Crystal; Space group; Theory; Result
La2Mg4RhPt; Amm2; r²SCAN; "mean net atomic charge of La from Bader analysis 1.19 e; mean net atomic charge of Mg from Bader analysis 1.02 e; mean net atomic charge of Rh from Bader analysis -3.28 e; mean net atomic charge of Pt from Bader analysis -3.21 e"
BeP; C2/m; r²SCAN; "mean net atomic charge of Be from Bader analysis 1.61 e; mean net atomic charge of P from Bader analysis -1.61 e"
Zr2NiRhCu2In2; P-4m2; r²SCAN; "mean net atomic charge of Zr from Bader analysis 1.54 e; mean net atomic charge of Ni from Bader analysis -0.90 e; mean net atomic charge of Rh from Bader analysis -1.30 e; mean net atomic charge of Cu from Bader analysis -0.50 e; mean net atomic charge of In from Bader analysis 0.07 e"
Sr2YZn6; P6/mmm; r²SCAN; "mean net atomic charge of Sr from Bader analysis 1.33 e; mean net atomic charge of Y from Bader analysis 1.65 e; mean net atomic charge of Zn from Bader analysis -0.72 e"
CaAuBi2; I4/mmm; r2SCAN+rVV10; "mean net atomic charge of Ca from Bader analysis 1.38 e; mean net atomic charge of Au from Bader analysis -0.77 e; mean net atomic charge of Bi from Bader analysis -0.31 e"
C5H6N2OSe; P21/c; r2SCAN+rVV10; "mean net atomic charge of C from Bader analysis 0.55 e; mean net atomic charge of H from Bader analysis 0.22 e; mean net atomic charge of O from Bader analysis -1.25 e; mean net atomic charge of N from Bader analysis -1.34 e; mean net atomic charge of Se from Bader analysis -0.13 e"
Ba3LaAl8; R3m; r²SCAN; "mean net atomic charge of Ba from Bader analysis 0.95 e; mean net atomic charge of La from Bader analysis 1.18 e; mean net atomic charge of Al from Bader analysis -0.50 e"
CsK2InO3; C2/m; r²SCAN; "mean net atomic charge of Cs from Bader analysis 0.81 e; mean net atomic charge of K from Bader analysis 0.82 e; mean net atomic charge of In from Bader analysis 1.66 e; mean net atomic charge of O from Bader analysis -1.37 e"